DFT results

When an O atom (of a hydroxyl; neighbours Zn at 2.01 Å (which has 5 O), Zn at 2.01 Å (4 O), Zn at 2.02 Å (4 O); H at 0.971 Å; 0.97 Å from the defect) at interstitial H (charge +1; as a hydroxyl; nearest metals Zn at 2.2 Å, Zn at 2.4 Å, Zn at 2.4 Å, Zn at 2.5 Å and Zn at 3.2 Å) in amorphous In-Ga-Zn oxide (In:Ga:Zn = 2:1:3) is calculated with r²SCAN with a full core hole (remark: such values missed their lab check; a learned potential made the glass; includes a lasting rearrangement of the glass), the shift in the O K-edge absorption threshold with respect to the same atom without the defect is 1.58 eV and the O K-edge NEXAFS centroid shift referenced to the same atom without the defect is 0.81 eV.
We ran r²SCAN with a full core hole on an O atom (neighbours Ga at 1.82 Å (which has 4 O), Zn at 1.86 Å (3 O), Zn at 1.88 Å (3 O); 3.32 Å from the defect) at an O vacancy (charge 0; the missing O was bonded to 1 In, 1 Ga and 1 Zn; nearest metals In at 1.7 Å, Ga at 1.7 Å, Zn at 2.4 Å, Ga at 3.0 Å and Zn at 3.7 Å) in low-density a-InGaZnO$_{4}$ model with ρ = 4.75 g·cm⁻³ (remark: such values missed their lab check; a learned potential made the glass) and found that its shift in the O K-edge absorption threshold with respect to the same atom without the defect is -0.02 eV and its O K-edge NEXAFS centroid shift referenced to the same atom without the defect is 0.13 eV.
When an O atom (of a hydroxyl; neighbours In at 2.22 Å (which has 6 O), In at 2.25 Å (6 O), In at 2.27 Å (6 O); H at 0.985 Å; 0.98 Å from the defect) at interstitial H (charge +1; as a hydroxyl; nearest metals In at 2.4 Å, In at 2.7 Å, In at 2.8 Å, In at 2.9 Å and In at 3.7 Å) in a-In$_{2}$O$_{3}$ is calculated with LAK with a full core hole on r²SCAN geometries (remark: such values missed their lab check; a learned potential made the glass), the shift in the O K-edge absorption threshold with respect to the same atom without the defect is 2.26 eV and the O K-edge NEXAFS centroid shift referenced to the same atom without the defect is 0.93 eV.
When an O atom (neighbours Ga at 1.87 Å (which has 4 O), Ga at 1.93 Å (4 O), In at 2.13 Å (6 O); 1.46 Å from the defect) at an O vacancy (charge +2; the missing O was bonded to 1 In and 2 Ga; nearest metals Ga at 1.7 Å, In at 2.4 Å, Ga at 2.9 Å, Ga at 3.0 Å and In at 3.4 Å) in amorphous InGaZnO_x (In/Ga/Zn molar ratio 3/2/1) is calculated with LAK with a full core hole on r²SCAN geometries (remark: such values missed their lab check; a learned potential made the glass; includes a lasting rearrangement of the glass), the shift in the O K-edge absorption threshold with respect to the same atom without the defect is -0.09 eV and the O K-edge NEXAFS centroid shift referenced to the same atom without the defect is -0.36 eV.
When an O atom (neighbours Zn at 1.95 Å (which has 4 O), Ga at 2.02 Å (4 O), Zn at 2.05 Å (4 O), Zn at 2.12 Å (4 O); 3.97 Å from the defect) at an O vacancy (charge +2; the missing O was bonded to 3 Ga; nearest metals Ga at 2.5 Å, Ga at 3.3 Å, Zn at 3.3 Å, Zn at 3.4 Å and Ga at 3.5 Å) in non-crystalline Ga-Zn oxide of metal composition Ga:Zn = 2:1 is calculated with r²SCAN with a full core hole (remark: such values missed their lab check; a learned potential made the glass; includes a lasting rearrangement of the glass), the shift in the O K-edge absorption threshold with respect to the same atom without the defect is -0.25 eV and the O K-edge NEXAFS centroid shift referenced to the same atom without the defect is -0.31 eV.
When an O atom (of a hydroxyl; neighbours Ga at 1.90 Å (which has 4 O), Zn at 2.14 Å (4 O), Zn at 2.33 Å (4 O); H at 0.989 Å; 0.99 Å from the defect) at interstitial H (charge +1; as a hydroxyl; nearest metals Ga at 2.4 Å, Ga at 2.6 Å, Zn at 2.6 Å, Zn at 2.6 Å and Zn at 2.6 Å) in non-crystalline Ga-Zn oxide of metal composition Ga:Zn = 1:1 is calculated with r²SCAN with a full core hole (remark: such values missed their lab check; a learned potential made the glass; includes a lasting rearrangement of the glass), the shift in the O K-edge absorption threshold with respect to the same atom without the defect is 1.93 eV and the O K-edge NEXAFS centroid shift referenced to the same atom without the defect is 1.09 eV.
When an O atom (of a hydroxyl; neighbours Zn at 1.91 Å (which has 4 O), In at 2.18 Å (6 O); H at 0.973 Å; 0.97 Å from the defect) at interstitial H (charge +1; as a hydroxyl; nearest metals Zn at 2.4 Å, Ga at 2.6 Å, In at 2.7 Å, Ga at 2.9 Å and Ga at 3.3 Å) in amorphous InGaZnO_x (In/Ga/Zn molar ratio 1/4/1) is calculated with r²SCAN with a full core hole (remark: such values missed their lab check; a learned potential made the glass), the shift in the O K-edge absorption threshold with respect to the same atom without the defect is 1.18 eV and the O K-edge NEXAFS centroid shift referenced to the same atom without the defect is 0.61 eV.
We ran r²SCAN with half a core hole on an O atom (of a hydroxyl; neighbours Zn at 1.92 Å (which has 4 O), Zn at 2.07 Å (4 O), Zn at 2.09 Å (4 O); H at 0.997 Å; 1.0 Å from the defect) at interstitial H (charge +1; as a hydroxyl; nearest metals Zn at 2.3 Å, Zn at 2.4 Å, Zn at 2.5 Å, Zn at 2.7 Å and Zn at 3.0 Å) in non-crystalline Ga-Zn oxide of metal composition Ga:Zn = 1:5 (remark: such values missed their lab check; a learned potential made the glass) and found that its shift in the O K-edge absorption threshold with respect to the same atom without the defect is 2.09 eV and its O K-edge NEXAFS centroid shift referenced to the same atom without the defect is 1.72 eV.